Compound  Space group  Theory  Result
PdGeTe4  P2/m  r2SCAN+rVV10  equilibrium crystal shape (ECS) elongation 1; degree of flatness of the equilibrium particle shape 1.54; Wulff area fraction of the main facet family 34 %; area-weighted mean surface energy from the Wulff construction 0.43 J/m^2; nanoparticle formation energy (size 5 nm) -0.081 eV/atom; degree of sphericity of the equilibrium crystal habit 0.89
MoB-type WB  -  DFT-r2SCAN  equilibrium crystal shape (ECS) elongation 1.09; degree of flatness of the equilibrium particle shape 1; Wulff area fraction of the main facet family 63 %; area-weighted mean surface energy from the Wulff construction 2.59 J/m^2; nanoparticle formation energy (size 5 nm) -0.160 eV/atom; degree of sphericity of the equilibrium crystal habit 0.91
cubic ordered Cd0.25Zn0.75S  P-43m  r2SCAN+rVV10  equilibrium crystal shape (ECS) elongation 1; degree of flatness of the equilibrium particle shape 1; Wulff area fraction of the main facet family 98.1 %; area-weighted mean surface energy from the Wulff construction 0.65 J/m^2; nanoparticle formation energy (size 5 nm) -0.802 eV/atom; degree of sphericity of the equilibrium crystal habit 0.91
Y2RhSi2  C2/m  DFT-r2SCAN  equilibrium crystal shape (ECS) elongation 1.2; degree of flatness of the equilibrium particle shape 1.131; Wulff area fraction of the main facet family 24 %; area-weighted mean surface energy from the Wulff construction 1.37 J/m^2; nanoparticle formation energy (size 5 nm) -0.817 eV/atom; degree of sphericity of the equilibrium crystal habit 0.93
TiCu3Al  Cmcm  DFT-r2SCAN  equilibrium crystal shape (ECS) elongation 1; degree of flatness of the equilibrium particle shape 1.03; area-weighted mean surface energy from the Wulff construction 1.935 J/m^2; nanoparticle formation energy (size 5 nm) -0.056 eV/atom; degree of sphericity of the equilibrium crystal habit 0.97
tetragonal EuZnIn3  I4mm  r2SCAN+rVV10  equilibrium crystal shape (ECS) elongation 1.16; degree of flatness of the equilibrium particle shape 1; Wulff area fraction of the main facet family 48 %; area-weighted mean surface energy from the Wulff construction 0.899 J/m^2; nanoparticle formation energy (size 5 nm) -0.252 eV/atom; degree of sphericity of the equilibrium crystal habit 0.96
rhombohedral EuTiAs2  R-3m  DFT-r2SCAN  equilibrium crystal shape (ECS) elongation 1.04; degree of flatness of the equilibrium particle shape 1; Wulff area fraction of the main facet family 100 %; area-weighted mean surface energy from the Wulff construction 0.603 J/m^2; nanoparticle formation energy (size 5 nm) -1.112 eV/atom; degree of sphericity of the equilibrium crystal habit 0.81
tetragonal KAgSn  I4/mmm  r2SCAN+rVV10  equilibrium crystal shape (ECS) elongation 1; degree of flatness of the equilibrium particle shape 2.49; Wulff area fraction of the main facet family 56 %; area-weighted mean surface energy from the Wulff construction 0.376 J/m^2; nanoparticle formation energy (size 5 nm) -0.088 eV/atom; degree of sphericity of the equilibrium crystal habit 0.79
monoclinic Hf2ZrO  Cc  r2SCAN+rVV10  equilibrium crystal shape (ECS) elongation 1.05; degree of flatness of the equilibrium particle shape 1.009; area-weighted mean surface energy from the Wulff construction 2.22 J/m^2; nanoparticle formation energy (size 5 nm) -1.214 eV/atom; degree of sphericity of the equilibrium crystal habit 0.95
orthorhombic TiZn4  Imma  r2SCAN+rVV10  equilibrium crystal shape (ECS) elongation 1.09; degree of flatness of the equilibrium particle shape 1.03; Wulff area fraction of the main facet family 21 %; area-weighted mean surface energy from the Wulff construction 1.623 J/m^2; nanoparticle formation energy (size 5 nm) 0.017 eV/atom; degree of sphericity of the equilibrium crystal habit 0.95
tetragonal MnBe2Si  I-4m2  DFT-r2SCAN  equilibrium crystal shape (ECS) elongation 1.07; degree of flatness of the equilibrium particle shape 1; area-weighted mean surface energy from the Wulff construction 2.083 J/m^2; nanoparticle formation energy (size 5 nm) -0.076 eV/atom; degree of sphericity of the equilibrium crystal habit 0.92
Zr5Rh2In4  Pbam  DFT-r2SCAN  equilibrium crystal shape (ECS) elongation 1.04; degree of flatness of the equilibrium particle shape 1.004; Wulff area fraction of the main facet family 19 %; area-weighted mean surface energy from the Wulff construction 1.56 J/m^2; nanoparticle formation energy (size 5 nm) -0.395 eV/atom; degree of sphericity of the equilibrium crystal habit 0.95